Within WC, hexagonal strontium oxide (#194) (initial space group P63/mmc) (remark: doubtful: it includes the strain energy of another functional's geometry) is found to have an energy relative to the rocksalt structure of 75.65 meV/atom.
Within PBEsol, CaO (Pm-3m) is found to have an energy relative to the rocksalt structure of 460.3 meV/atom.
hexagonal titanium nitride (#194) (initialized in the NiAs-type phase) was studied in MEAM (force field), where its energy relative to the rocksalt structure equals 90.58 meV/atom.